When the complex formed by hafnium on the aluminum site and strontium on the lanthanum site in rhombohedral lanthanum aluminate in R-3c is calculated with DFT-HSE06, the binding energy (positive if they attract) (Hf_Al(+1) + Sr_La(+1) → Hf_Al–Sr_La(+2)) is 0.03 eV, the binding energy (positive if they attract) (Hf_Al(+1) + Sr_La(0) → Hf_Al–Sr_La(+1)) is 0.11 eV and the binding energy (positive if they attract) (Hf_Al(+1) + Sr_La(-1) → Hf_Al–Sr_La(0)) is 0.23 eV.